Formula, Space group, System, Theory, Result
ilmenite-type zinc metatitanate, R3̄, -, PBEsol+DMFT, largest paramagnetic-state d-shell local moment at long times 0.000 μ_B; maximum instantaneous local moment of a d shell 1.171 μ_B
(110)-oriented ordered Mg₀.₈Zn₀.₂Rh surface, P4/mmm, slab thickness = 8.7 Å, MS-PBEl, calculated band gap 0.00 eV
FeNiSe₄, P2₁/c, -, PBEsol+DMFT, largest paramagnetic-state d-shell local moment at long times 0.335 μ_B; maximum instantaneous local moment of a d shell 1.614 μ_B; effective mass enhancement 1.504
CsPS₃, Immm, -, HSE, heat of formation -0.79 eV atom⁻¹